## (001) ordered CuGa0.5Al0.5O2 surface [Pnnm], 4.4 Å slab
LAK results
CBM depth below vacuum: 3.60 eV

## (100) SnHfO4 surface [Cmmm], 13.5 Å slab
DFT (PBEsol) results
CBM depth below vacuum: 6.07 eV

## ThSiO4, (110) film, about 13 Å thick, with Se for the outermost O
DFT-LDA results
CBM depth below vacuum: 4.16 eV

## (110) titanium(IV) sulfide surface [I-42d], 9.6 Å slab
HSE06 hybrid DFT results
remark: doubtful: the cells may differ in a second way, such as a distortion that only some of them made, so their differences needn't come from the stated change
CBM depth below vacuum: 4.93 eV